Compound  Symmetry  System  Method  Remark  Result
W2C  P-31m  In on W's site, rich limits set by the pure elements or spontaneous vacancies, ignoring other compounds  PBEsol on r2SCAN geometries  not checked against measurements  In impurity formation energy in the W-rich limit, referenced to bulk In 2.82 eV; In impurity formation energy in the C-rich limit, referenced to bulk In 2.71 eV
an extra Rh atom in phosphosilicate glass with one P to eight Si  -  charge +3, Fermi level at mid-gap, mean over cells' lowest sites  DD-PBE0 on r2SCAN geometries  not checked against measurements; the glass is a bond-switching model  solution energy referenced to the isolated Rh atom 3.35 eV
MoP  P-6m2  In on P's site, rich limits set by the pure elements or spontaneous vacancies, ignoring other compounds  RPBE on r2SCAN geometries  not checked against measurements  In impurity formation energy in the Mo-rich limit, referenced to bulk In 2.28 eV; In impurity formation energy in the P-rich limit, referenced to bulk In 3.54 eV
RuTi  Pm-3m  Y substitutional on Ru, rich limits set by the pure elements or spontaneous vacancies, ignoring other compounds  optB86b-vdW on r2SCAN geometries  not checked against measurements; may not be converged with the cell's size  Y impurity formation energy in the Ru-rich limit, referenced to bulk Y 4.13 eV; Y impurity formation energy in the Ti-rich limit, referenced to bulk Y 2.60 eV
amorphous Y2Si2O7  -  one H2O molecule, at one cell's lowest site, centred 2.49 Å from the nearest atom of the undisturbed glass, closest contact H to O 1.58 Å  r2SCAN on r2SCAN+rVV10 geometries  not checked against measurements; a learned potential made the glass; for the intact gas, which may also react with the glass  insertion energy (from the gas phase, negative when bound) -1.48 eV
tantalum disilicide  P6222  Cr substitutional on Ta  PBEsol on r2SCAN geometries  not checked against measurements  defect formation energy of dissolved Cr, chemical potentials fixed by bulk Cr and bulk Ta 1.05 eV
rhenium  P63/mmc  substitutional Ir  optB86b-vdW on r2SCAN geometries  not checked against measurements  Ir defect formation energy (reference: elemental bulk Ir) -0.78 eV
amorphous MgSiO3  -  one He atom, at one cell's lowest site, centred 2.37 Å from the nearest atom of the undisturbed glass, closest contact He to O 2.48 Å  r2SCAN+rVV10  not checked against measurements; a learned potential made the glass  insertion energy (from the gas phase, negative when bound) 0.09 eV; zero-point energy correction to the solution energy 0.04 eV